Computed values

Lu4Co4Tl3Ga (space group Pmm2) | GGA-PBEsol | E_form -0.28 eV/atom
C1 Ga1 (space group P-1) | r2SCAN+rVV10 | E_form 0.04 eV/atom
TiGeNbTe4 (space group P-1) | r2SCAN+rVV10 | E_form -0.59 eV/atom
silver selenite (space group P-3) | r2SCAN+rVV10 | E_form -0.54 eV/atom; vs experiment: Ag2SeO3 (P21/c): formation enthalpy -0.631 eV/atom (298 K)
Ga6 Mn2 P1 (space group P4/mmm) | r²SCAN | E_form 0.15 eV/atom
C3 N5 Y1 (space group P21/c) | r2SCAN+rVV10 | E_form -0.60 eV/atom
Ir1 O6 Si2 (space group P-1), NSP calculation | r2SCAN+rVV10 | E_form -2.20 eV/atom
Gd2 Ir1 O5 (space group P-1) | r²SCAN | E_form -2.52 eV/atom
Ni1 P2 Zn1 (space group Cmcm) | r²SCAN | E_form -0.27 eV/atom
Fe1 Mg2 O6 Ru1 (space group R3) | r2SCAN+U | E_form -2.08 eV/atom
Ni1 Sb4 Sr3 Zn2 (space group P21/m), NSP calculation | r²SCAN | E_form -0.75 eV/atom
hexagonal GST | r2SCAN+D4 | E_form -0.08 eV/atom; vs experiment: formation enthalpy -96.16 kJ/mol (layered tetradymite-like, 298 K, silver-saturated, extrapolated from 455-505 K, EMF of galvanic cells)
AlGe3N5 (space group Pna21) | r²SCAN | E_form -0.38 eV/atom
bismuth oxide (space group P42/m) | r²SCAN | E_form -1.12 eV/atom; vs experiment: Bi2O3 (P21/c): formation enthalpy -577 kJ/mol, or -1.196 eV/atom (298 K)
bismuth vanadate (space group P21/c) | r²SCAN | E_form -2.06 eV/atom
La1 Ni1 Sn1 (space group Pnma) | r²SCAN | E_form -0.65 eV/atom
Cr1 F6 Na4 (space group P4/mmm) | r2SCANh | E_form -2.62 eV/atom
Bi1 Ge1 S4 (space group P21/c) | r2SCAN+rVV10 | E_form -0.24 eV/atom
Mg1 Sb2 Si1 Te6 (space group P-1) | r2SCAN+rVV10 | E_form -0.27 eV/atom
Co1 Ti2 Zr1 (space group Cmcm) | GGA-PBEsol | E_form -0.22 eV/atom
Ba1 F6 Li1 Ru1 (space group P21/c) | r²SCAN | E_form -2.96 eV/atom
aluminum thiophosphate (space group I222) | r2SCAN+rVV10 | E_form -0.68 eV/atom
Sc2AlN3 (space group Pmn21) | r²SCAN | E_form -1.94 eV/atom
Cu6 Sn1 Zn1 (space group Fm-3m) | r²SCAN | E_form 0.02 eV/atom
Ga2 Mn9 Si1 Ti6 (space group P6322) | GGA-PBEsol | E_form -0.39 eV/atom
As1 Hf1 La1 O6 (space group C2/c) | r2SCAN+rVV10 | E_form -3.02 eV/atom
Ga3 In1 Se6 (space group P1) | r2SCAN+rVV10 | E_form -0.68 eV/atom
Ge1 S5 Sr2 Zn1 (space group Pbca) | r2SCAN+rVV10 | E_form -1.49 eV/atom
Al3 B1 N4 (space group Pmn21) | r²SCAN | E_form -1.40 eV/atom
Li7O3 (space group Pmmn) | r²SCAN | E_form -1.77 eV/atom
N1 O4 Ru1 W1 (space group C2/m) | r2SCAN+rVV10 | E_form -1.52 eV/atom
As4 Cs1 Sr4 Y1 (space group P1), NSP calculation | r²SCAN | E_form -1.14 eV/atom